Computed values

| compound | system | functional | remark | molecular adsorption energy (negative if bound) [eV] |
|---|---|---|---|---|
| amorphous SiO2 surface with an OH density of 4.1 nm⁻² | Hf(NO3)4 adsorbed on a full inhibitor layer of (dimethylamino)trimethylsilane (bound by SiMe3(NMe2) + H* → SiC3H9* + C2H7N; 2.8 per nm²), less one molecule per cell,, slab cell with a surface area of 1.45 nm² | r2SCAN+rVV10 | not checked against measurements; one patch of a glass that a learned potential made; the slab has a lower form | -1.04 |